Calculated properties

Tl2AgLuCl6 (P-1); r2SCAN+rVV10; average Bader volume per Tl atom: 32.2 Å3; average Bader volume per Ag atom: 18.6 Å3; average Bader volume per Lu atom: 13.0 Å3; average Bader volume per Cl atom: 29.4 Å3
SmAg2Ge2 (I4/mmm); r2SCAN; average volume per atom: 20 Å³/atom
CuZnSe2 (Cm); r2SCAN; CIE 1976 lightness: 35; a* coordinate in CIELAB color space: 28; CIELAB b* (+ yellow, − blue): -3; C*: 29
hexagonal GaCoTb$_{3}$S$_{7}$ (P6$_{3}$); r2SCAN; Co-site V$_{zz}$: -9.86 ×10²¹ V/m²; Co quadrupolar asymmetry parameter η$_{Q}$: 0.31; magnitude of the Co quadrupole coupling constant: 100 MHz; highest NQR transition frequency for Co: 21.3 MHz; Ga-site V$_{zz}$: -0.32 ×10²¹ V/m²; Ga quadrupolar asymmetry parameter η$_{Q}$: 0.20
LaScIr2Al (I-4m2); r2SCAN; Bader partial charge averaged over La sites: 1.57 e; Bader partial charge averaged over Sc sites: 1.50 e; Bader partial charge averaged over Ir sites: -2.36 e; Bader partial charge averaged over Al sites: 1.65 e
Cd3AsI3 (Pm); r2SCAN+SOC; spin splitting of the valence band: 0.00 meV; linear spin-splitting coefficient for holes: 0.08 eV Å; conduction-electron spin splitting: 0.00 meV; linear spin-splitting coefficient of the conduction band: 0.25 eV Å
C10H24Cl2GeP2 (C2/c); r2SCAN+rVV10; number of 4s electrons per germanium atom in filled states: 1.8; centre of gravity of the occupied Ge 4s states with respect to the top of the valence band: -5.49 eV; number of 4p electrons per germanium atom in filled states: 2.1; number of 2p electrons per carbon atom in filled states: 3.4; number of 3p electrons per phosphorus atom in filled states: 2.8; number of 1s electrons per hydrogen atom in filled states: 0.7
monoclinic ZnFe$_{4}$Ge (C2/m); r2SCAN; ρ × λ (worst axis): 14.6 ×10⁻¹⁶ Ω m²; spin polarization of the current: 68 %
orthorhombic PaPo$_{2}$ (Immm); r2SCAN+rVV10; Bader partial charge averaged over Pa sites: 1.59 e; Bader partial charge averaged over Po sites: -0.80 e
orthorhombic ZnRhSr (Pnma); r2SCAN; distance between the nearest rhodium and zinc atoms: 2.61 angstrom; distance between the nearest strontium and rhodium atoms: 3.07 angstrom
trigonal NpCoHgO$_{6}$ (P-31c); r2SCAN+U shifted to the HSE06 gap; n(E ⊥ c) at 589 nm: 2.87; refractive index at 589 nm for light polarized along c: 2.51
monoclinic Rh$_{2}$CsF$_{7}$ (C2/c); r2SCAN shifted to the HSE06 gap; photon energy at which the direct absorption coefficient reaches 1 μm⁻¹: 3.25 eV; calculated absorption edge offset above E$_{g}$: 0.07 eV; photon energy at which the direct absorption coefficient reaches 10 μm⁻¹: 4.03 eV; coefficient of direct absorption for 589 nm light: 0.00 per μm; ideal solar conversion efficiency of a 0.5 micron thick PV cell without phonon-assisted absorption: 2.4 %